Simulation summary

compound & space group & system & method & magnetic moment [μB/atom] \\
\hline
orthorhombic PbFe & Cmmm & - & r2SCAN & 1.35 \\
Fe2Co & P-3m1 & +3% biaxial strain in the (0001) plane, other dimensions held & r2SCAN+rVV10 & 2.46 \\